According to ωB97M-V//ωB97X-D3(BJ), gaseous Ru(CO)4(NCMe) (name: (acetonitrile)tetracarbonylruthenium) has a proportion of Ru 4d character in the extra electron's orbital at the fragmented anion geometry of 35 %, a proportion of C 2p character in the extra electron's orbital at the fragmented anion geometry of 30 %, a proportion of O 2p character in the extra electron's orbital at the fragmented anion geometry of 14 %, a proportion of C 2s character in the extra electron's orbital at the fragmented anion geometry of 11 %, a portion of the attached electron's MO in the fragmented anion not spanned by the occupied free-atom shells of 7 % and a square root of the mean-square radius of the fragmented anion's excess-electron orbital of 1.9 Å.